At the ωB97X-D3(BJ) level, the transition state of the gas-phase protolysis Si(CH3)(N(CH3)2)(NH2)2 + NH3 → Si(N(CH3)2)(NH2)3 + CH4 (singlet PES) shows a H-C distance (forming bond) of 1.57 Å and a H-C Mayer bond order (forming bond) of 0.37.
According to r²SCAN+rVV10, the etch step (*O)3Si(OH) + HF(g) + H2O(g) → (*O)2SiF(OH) + *OH + H2O(g) (HF breaking the Si-O back bond, with H2O as the proton's relay) on α-quartz SiO2(10-10) with 7.6 × 10¹⁴ vicinal silanols cm⁻² (1.31 nm² supercell) has a highest occupied level of the slab (after the step, with any gaseous product gone, relative to vacuum) of -8.35 eV, a lowest unoccupied level of the slab (after the step, with any gaseous product gone, relative to vacuum) of -2.05 eV and a change in the cell's outward dipole (after the step, with any gaseous product gone, from the surface before the step) of -0.01 e Å.
At the rev-vdW-DF2 level, the dissociation step *CH2CO → *CH2 + *CO on the (100) facet of Ir (remark: not checked against measurements) shows a reaction energy (each species adsorbed separately) of -0.63 eV.
At the ωB97M-V//ωB97X-D3(BJ) level, gaseous Mo(CH3N(CH3)NH)Br3 shows a ground-state spin multiplicity of 3.
At the ωB97X-D3(BJ) level, the formation of Nb(CH3)3Cl and SiCl4 from Nb(CH3)3Cl2 and SiCl3 via gas-phase abstraction shows a Hirshfeld charge on the Nb in the first product of 0.73 e, a Si-Cl distance (new bond in the second product) of 2.02 Å, a Si-Cl Mayer bond order (new bond in the second product) of 1.25 and a Hirshfeld charge on the Si in the second product of 0.34 e.
According to HSE06 on r²SCAN geometries, an O atom (bonded to 3 In and 1 Zn at 2.04 to 2.17 Å) (the higher in coupling of 2 such) in amorphous In-Zn mixed oxide with a molar In-to-Zn ratio of 2:1 (undefected host, quenched structure no. 5) (remark: such values missed their lab check; a learned potential made the glass) has a quadrupole coupling C_Q of ¹⁷O of 3.69 MHz.
At the HSE06 on r²SCAN geometries level, an O atom (bonded to 1 In and 2 Ga at 1.84 to 2.25 Å) in amorphous In-Ga mixed oxide with a molar In-to-Ga ratio of 2:1 (undefected host, quenched structure no. 4) (remark: such values missed their lab check; a learned potential made the glass) shows a quadrupole coupling C_Q of ¹⁷O of 4.89 MHz.
According to DFT (r2SCAN), Br at a vacancy trap on the Ta sublattice of tantalum nitride (P-6m2, #187) (Br adjacent to 6 N and 7 Ta) has a Bader charge of Br of -0.24 e and a Bader volume of Br of 16.3 Å³.
According to DD-PBE0 on HSE06 geometries, In on the Sn site in tetragonal rutile tin dioxide (charge +1, spin 1, about C2v symmetry, nucleus: Sn with 6 O at 2.01 to 2.18 Å, 2.18 Å from the atom with the most spin, mean of 2 alike) (remark: the isotropic part lacks core polarization) has an isotropic ¹¹⁹Sn hyperfine coupling a of 54.7 MHz and an axial ¹¹⁹Sn hyperfine coupling b (A∥ = a + 2b) of 2.76 MHz.
At the r²SCAN+rVV10 level, one Sc atom on substrate-free monolayer 1H-WSe2 with a W-centred vacancy complex that includes all six Se neighbours, three from each face (in its adsorbed configuration) (remark: this method missed its lab check) shows a distance from the sheet's mid-plane of 1.19 Å.
According to rev-vdW-DF2 on r²SCAN+rVV10 geometries, the reaction Si-O + NH3 → Si-NH2 + H-O of one molecule with one Si-O bond in TiSi2O6 in the amorphous state (a single typical 1.61 Å bond between the attacked Si (bound to 4 O) and the leaving O (bound to 2 Si, bond angle 134°)) (remark: barely checked against measurements; a learned potential made the glass; other bonds change too; probably about 0.2 eV too low, to judge by coupled cluster on molecules; the search is unsure in glasses with a metal; the attacked bond doesn't fully break; counted from a lower form of the glass) has a transition-state energy (relative to the free gas and the empty glass) of 1.77 eV.
At the r²SCAN on HSE06 geometries level, Rh on the Si site in β-silicon nitride (charge -2, spin 3/2, about Cs symmetry, nucleus: Si with 4 N at 1.64 to 1.76 Å, 3.08 Å from the atom with the most spin, mean of 2 alike) shows a net spin on the atom (in its Voronoi cell) of 0.015 electrons.
At the DFT (r2SCAN) level, an O vacancy with added F near the Al2O3/GaN(0001) interface (1.1 Å deep in a-Al2O3 on Ga-face GaN (0001), interface 1) (remark: one site in one model; includes a wider rearrangement of the stack; a lower structure may be missing; not checked against measurements) shows a passivation reaction energy (negative if exothermic) exchanging atoms with F2 molecules (Fermi level at mid-gap of GaN) of -5.05 eV and a passivation reaction energy (negative if exothermic) from HF, releasing 1/2 H2 (Fermi level at mid-gap of GaN) of -2.23 eV.
At the DFT (r2SCAN) level, α-Ga2O3 (R-3c) with Cl on 1.04% of the O sites (6.5×10²⁰ cm⁻³) (periodic array of neutral dopants, at the undoped r2SCAN lattice, no spin-orbit coupling) (remark: not checked against measurements) shows a Fermi level above the conduction band edge (undoped host with as many electrons in jellium) of 0.885 eV.
According to DFT (PBEsol), randomly distributed Mo_Ni substitutional defects in nickel monoaluminide (Pm-3m, #221) (defect-to-lattice-site ratio 6.1:100, corresponding to 12% of the nickel positions) has a density of states at the Fermi level of 0.46 states/(eV atom).
At the optB88-vdW//rev-vdW-DF2 level, the elementary step Al(C2H5)3Cl* → Al(C2H5)2Cl* + C2H5* on RuAl(110) with mixed Al/Ru termination (remark: this method puts whole depositions too far uphill; a bond is so stretched that an adsorbate may be little more than its pieces) shows a reaction energy (each species adsorbed separately) of -1.17 eV.
At the HSE06 on r²SCAN geometries level, a Ga atom (bonded to 4 O; 2.93 Å from the defect) at interstitial H (charge -1; as a hydroxyl; nearest metals Zn at 2.4 Å, Ga at 2.4 Å, In at 2.7 Å, Zn at 2.8 Å and Zn at 2.8 Å) in non-crystalline In–Ga–Zn oxide with [In]:[Ga]:[Zn] = 1:3:2 (remark: such values missed their lab check; a learned potential made the glass; metals trap two of the electrons, and in HSE06 such forms are almost never as stable as charge +1; the sign means little, as η is near 1) shows a quadrupole coupling C_Q of ⁷¹Ga of -16.2 MHz.
According to transition-state theory on r²SCAN+rVV10, a single Sb atom adsorbed on the Cl-passivated Si(100)-2×1 surface with one Cl per dimer atom (remark: this method missed its lab check on barriers; the adatom is metastable, as it's lower once it enters or rearranges the surface; only a scale, as the barrier is under 3 kT) has a rate per path of hopping in the easiest direction (25 °C) of 1.4e+11 s⁻¹, a rate per path of hopping in the easiest direction (100 °C) of 1.9e+11 s⁻¹, a rate per path of hopping in the easiest direction (250 °C) of 2.6e+11 s⁻¹ and a rate per path of hopping in the easiest direction (400 °C) of 3e+11 s⁻¹.
According to harmonic transition-state theory on RPBE//rev-vdW-DF2, MoOCl4(a) → MoCl4(a) + O(a) on Si-terminated Mo3Si(110) predosed to a coverage of 17.7 Mo atoms/nm² (1.35 nm² surface supercell) (remark: an adsorbed state may be short-lived; it may split as it lands; the saddle has no imaginary mode on a rigid slab; may be too fast, as any rise to the separated fragments isn't counted; a reactant or product has no intact minimum) has a log10 of the forward rate constant in s⁻¹ (200 °C) of 11.2, a log10 of the forward rate constant in s⁻¹ (300 °C) of 11.5 and a log10 of the forward rate constant in s⁻¹ (400 °C) of 11.6.
According to transition-state theory with Eckart tunneling on r²SCAN-D4//ωB97X-D3(BJ), the gas-phase protolysis Ni(CH2CHCH2)Cp + PH3 → Ni(PH2)Cp + CH3CHCH2 (remark: the same calculation in ωB97M-V missed its lab check on rates; needs a change of spin, so may be far slower) has a log10 of the rate constant in cm³ molecule⁻¹ s⁻¹ (100 °C, singlet path, high-pressure limit) of -20.5, a log10 of the rate constant in cm³ molecule⁻¹ s⁻¹ (200 °C, singlet path, high-pressure limit) of -19.0, a log10 of the rate constant in cm³ molecule⁻¹ s⁻¹ (300 °C, singlet path, high-pressure limit) of -18.0 and a log10 of the rate constant in cm³ molecule⁻¹ s⁻¹ (400 °C, singlet path, high-pressure limit) of -17.3.
At the CCSD(T)//ωB97X-D3(BJ) level, the gas-phase dissociative ionization e⁻ + SnCl2(NEtMe) → SnCl(NEtMe) + Cl⁺ + 2 e⁻ (remark: not checked against measurements) shows a thermochemical threshold energy at 0 K of 15.00 eV.
At the optB88-vdW//rev-vdW-DF2 level, HCO adsorbed on ethylbenzene-precovered Mo(321) (1.2 PhEt/nm²) (1.67 nm² cell, PhEt: ethylbenzene) (remark: the same calculation in rev-vdW-DF2 missed its lab check on clean surfaces; the clean surface's cell may differ in width) shows a change in adsorption energy from the clean surface (positive if weaker) of -0.01 eV.
According to HISS, O vacancy with 2 added H atoms near the amorphous ZrO2/amorphous SiO2 interface (distance from interface 1 into the amorphous ZrO2: 1.2 Å) (remark: one site in one model; a metastable level in HSE06; the passivant doesn't stay bonded at the defect; the defect moves or rebonds away from this site; a nearby site is lower; a lower state of another sort isn't counted; the same calculation in HSE06 missed its lab check) has a transition level above valence band of amorphous ZrO2 (+4/+3) of 4.67 eV.
According to DD-r²SCAN, Co on the Ti site in rutile (titanium dioxide) (total spin moment of 4 μB in the -1 charge state and 3 μB in the -2 charge state) (remark: the spin is unsure; depends on the cell's size; the host also self-traps holes; such barriers missed their lab check, and real ones can be far lower) has a classical capture barrier from the configuration-coordinate curves (hole capture at charge -2) of 0.13 eV and a Marcus capture barrier (hole capture at charge -2) of 0.14 eV.